DFT results

Calculations on oxygen on a monolayer of Mg on Au on Mg(0001) at -0.5% strain with PET-MAD (a learned potential) yield a O adsorption energy at 1/4 ML of -5.47 eV, a O adsorption energy from 1/4 to 1/2 ML of -5.65 eV, a O adsorption energy from 1/2 to 1 ML of -5.51 eV and a upright O vibration at 1/4 ML of 287 cm⁻¹.
With PET-MAD (a learned potential), we obtain for O* on strained Ag(111) (ε = +6%) a O adsorption energy at 1/4 ML of -1.74 eV, a O adsorption energy from 1/4 to 1/2 ML of -0.646 eV, a O adsorption energy from 1/2 to 1 ML of 0.736 eV and a upright O vibration at 1/4 ML of 275 cm⁻¹.
Calculations on oxygen on a monolayer of Pt on Pd(111) with PET-MAD (a learned potential) yield a O adsorption energy at 1/4 ML of -1.93 eV, a O adsorption energy from 1/4 to 1/2 ML of -1.21 eV, a O adsorption energy from 1/2 to 1 ML of 0.00147 eV and a upright O vibration at 1/4 ML of 452 cm⁻¹.
Calculations on oxygen adsorbed on Th(111) with r2SCAN (VASP, four layers) yield a O adsorption energy at 1/4 ML of -5.56 eV, a change in work function at 1/4 ML of -0.04 eV and a upright O vibration at 1/4 ML of 363 cm⁻¹.
With r2SCAN (our DFT code, four layers), we obtain for oxygen on Pt(111) at -1% strain a O adsorption energy at 1/4 ML of -1.11 eV, a O adsorption energy from 1/4 to 1/2 ML of -0.521 eV, a change in work function at 1/4 ML of 0.07 eV and a upright O vibration at 1/4 ML of 480 cm⁻¹.
Calculations on O* on strained Ni(111) (ε = +7%) with PET-MAD (a learned potential) yield a O adsorption energy at 1/4 ML of -3.86 eV, a O adsorption energy from 1/4 to 1/2 ML of -3.23 eV, a O adsorption energy from 1/2 to 1 ML of -1.83 eV and a upright O vibration at 1/4 ML of 469 cm⁻¹.
Calculations on O* on strained Ir(111) (ε = +1%) with HSE06 (our DFT code) yield a O adsorption energy at 1/4 ML of -1.25 eV and a change in work function at 1/4 ML of 0.57 eV.
Calculations on oxygen adsorbed on W(110) with the mean of r2SCAN and BEEF-vdW yield a O adsorption energy at 1/4 ML of -4.15 eV, a O adsorption energy from 1/4 to 1/2 ML of -4.08 eV, a O adsorption energy from 1/2 to 1 ML of -3.57 eV, a change in work function at 1/4 ML of -0.03 eV, a upright O vibration at 1/4 ML of 506 cm⁻¹ and an energy of swapping the top two layers under oxygen of 0.00 eV/atom.
Calculations on O* on strained Rh(111) (ε = -3.5%) with PET-MAD (a learned potential) yield a O adsorption energy at 1/4 ML of -2.67 eV, a O adsorption energy from 1/4 to 1/2 ML of -2.29 eV, a O adsorption energy from 1/2 to 1 ML of -0.941 eV and a upright O vibration at 1/4 ML of 534 cm⁻¹.
With r2SCAN (our DFT code), we obtain for oxygen on Cu(111) a O adsorption energy at 1/4 ML of -1.78 eV and a upright O vibration at 1/4 ML of 476 cm⁻¹.
With the mean of r2SCAN and BEEF-vdW, we obtain for oxygen on a monolayer of Ir on Os(0001) at -5% strain a O adsorption energy at 1/4 ML of -1.25 eV, a O adsorption energy from 1/4 to 1/2 ML of -0.888 eV, a change in work function at 1/4 ML of 0.43 eV, a upright O vibration at 1/4 ML of 527 cm⁻¹ and an energy of swapping the top two layers under oxygen of -0.19 eV/atom.
Calculations on O* on strained Al(111) (ε = -4%) with PET-MAD (a learned potential) yield a O adsorption energy at 1/4 ML of -5.36 eV, a O adsorption energy from 1/4 to 1/2 ML of -5.40 eV, a O adsorption energy from 1/2 to 1 ML of -5.63 eV and a upright O vibration at 1/4 ML of 438 cm⁻¹.
With RPA (VASP), we obtain for oxygen on a monolayer of Al on Ag(111) a O adsorption energy at 1/4 ML of -4.20 eV, a O adsorption energy from 1/4 to 1/2 ML of -5.12 eV and a O adsorption energy from 1/2 to 1 ML of -5.93 eV.
With HSE06 (our DFT code, free layers: 2, k points: 12, layers: 4), we obtain for the monolayer Al/Pt(111) surface with adsorbed oxygen a O adsorption energy at 1/4 ML of -4.67 eV, a O adsorption energy from 1/4 to 1/2 ML of -5.00 eV, a O adsorption energy from 1/2 to 1 ML of -5.48 eV and a change in work function at 1/4 ML of 0.14 eV.
With PET-MAD (a learned potential), we obtain for oxygen on a monolayer of Al on Mo(110) a O adsorption energy at 1/4 ML of -5.43 eV, a O adsorption energy from 1/4 to 1/2 ML of -5.24 eV, a O adsorption energy from 1/2 to 1 ML of -6.11 eV and a upright O vibration at 1/4 ML of 353 cm⁻¹.
Calculations on O* on strained Re(0001) (ε = -4.8%) with PET-MAD (a learned potential) yield a O adsorption energy at 1/4 ML of -4.43 eV, a O adsorption energy from 1/4 to 1/2 ML of -4.29 eV, a O adsorption energy from 1/2 to 1 ML of -3.60 eV and a upright O vibration at 1/4 ML of 587 cm⁻¹.
With the mean of r2SCAN and BEEF-vdW, we obtain for oxygen adsorbed on a single atomic layer of technetium on platinum (111) subjected to +2% strain a O adsorption energy at 1/4 ML of -3.99 eV, a O adsorption energy from 1/4 to 1/2 ML of -3.49 eV, a O adsorption energy from 1/2 to 1 ML of -3.07 eV, a change in work function at 1/4 ML of -0.11 eV, a upright O vibration at 1/4 ML of 439 cm⁻¹ and an energy of swapping the top two layers under oxygen of 0.59 eV/atom.
Calculations on oxygen on Pb(111) at +8% strain with r2SCAN (VASP, free layers: 2, layers: 4, spin orbit: False) yield a O adsorption energy at 1/4 ML of -1.93 eV, a change in work function at 1/4 ML of 0.035 eV and a upright O vibration at 1/4 ML of 242 cm⁻¹.
With r2SCAN (VASP), we obtain for atomic oxygen on a Fe monolayer on Zn/Fe(110) at a strain of -3.5% a O adsorption energy at 1/4 ML of -3.60 eV, a O adsorption energy from 1/4 to 1/2 ML of -1.99 eV, a O adsorption energy from 1/2 to 1 ML of -1.34 eV and a upright O vibration at 1/4 ML of 467 cm⁻¹.
Calculations on O* on strained Cr(110) (ε = -3%) with PET-MAD (a learned potential) yield a O adsorption energy at 1/4 ML of -5.44 eV, a O adsorption energy from 1/4 to 1/2 ML of -4.37 eV, a O adsorption energy from 1/2 to 1 ML of -3.62 eV and a upright O vibration at 1/4 ML of 550 cm⁻¹.
With PET-MAD (a learned potential), we obtain for chemisorbed O on 1 ML of Pt on Re-covered Ru(0001) strained by +6% a O adsorption energy at 1/4 ML of -1.62 eV, a O adsorption energy from 1/4 to 1/2 ML of -1.27 eV, a O adsorption energy from 1/2 to 1 ML of -0.129 eV and a upright O vibration at 1/4 ML of 389 cm⁻¹.
Calculations on chemisorbed O on 1 ML of Pt on Os-covered Ir(111) strained by +3% with PET-MAD (a learned potential) yield a O adsorption energy at 1/4 ML of -1.81 eV, a O adsorption energy from 1/4 to 1/2 ML of -1.11 eV, a O adsorption energy from 1/2 to 1 ML of -0.16 eV and a upright O vibration at 1/4 ML of 407 cm⁻¹.
Calculations on oxygen adsorbed on Ta(110) with the mean of r2SCAN and BEEF-vdW yield a O adsorption energy at 1/4 ML of -5.02 eV, a O adsorption energy from 1/4 to 1/2 ML of -4.86 eV, a O adsorption energy from 1/2 to 1 ML of -4.05 eV, a change in work function at 1/4 ML of -0.35 eV, a upright O vibration at 1/4 ML of 477 cm⁻¹ and an energy of swapping the top two layers under oxygen of 0.00 eV/atom.
Calculations on the monolayer Fe/Pt(111) surface with adsorbed oxygen with BEEF-vdW (VASP) yield a O adsorption energy at 1/4 ML of -3.54 eV, a O adsorption energy from 1/4 to 1/2 ML of -2.65 eV, a O adsorption energy from 1/2 to 1 ML of -1.52 eV, a change in work function at 1/4 ML of 0.50 eV and a upright O vibration at 1/4 ML of 410 cm⁻¹.